Formula & Space group & System & Theory & Remark & Result \\
\hline
Ti$_{2}$W$_{3}$ & No. 166 & +3% biaxial strain in the (0001) plane, other dimensions held & r2SCAN+rVV10 & - & calculated electronic band gap 0.00 eV \\
chlorine azide & No. 36 & at 2 GPa & PET-OMAD-S+D3(BJ) (machine-learned potential) & doubtful: it relaxed to a cell whose proportions differ from the given one's by over 8%; without LO-TO splitting & highest-frequency Γ mode without LO–TO splitting 2201 cm-1 \\
InAl7N5AsP2 & Pm & - & LDA & - & ΔH$_{mix}$ relative to InAl$_{7}$N$_{5}$P$_{3}$ (Pm) and InAl$_{7}$N$_{5}$As$_{3}$ (Pm) -4.271 meV/atom \\
CaPtMnSi$_{2}$ & No. 119 & - & PBEsol & - & density of states N(E) averaged over approximately E$_{F}$ ± 0.2 eV 0.730 states/eV per atom; DOS spin polarization near E$_{F}$ -50.75 %; Hill shear modulus 67.35 GPa; aggregate Young's modulus Y (VRH) 172.0 GPa; second-order elastic constant C$_{11}$ 221.6 GPa; second-order elastic constant C$_{12}$ 81.28 GPa \\
CuZn$_{2}$AlTe$_{4}$ & No. 121 & - & PBEsol & - & harmonic average of the effective mass of holes over crystal directions 0.237 m_e; Hill shear modulus 24.93 GPa; aggregate Young's modulus Y (VRH) 64.79 GPa; second-order elastic constant C$_{11}$ 75.45 GPa; second-order elastic constant C$_{12}$ 42.84 GPa \\
Gd$_{2}$In$_{2}$Se$_{5}$S & No. 8 & - & r2SCAN0 & - & net magnetic moment μ 1.40 μ_B/atom \\
Ga2Al2BP5 & R3m & - & TASK & - & harmonic average of the effective mass of holes over crystal directions 0.294 m_e \\
Cs2LiIrCl6 & P-3m1 & - & GW (G0W0 from HSE06) & - & calculated electronic band gap 5.00 eV \\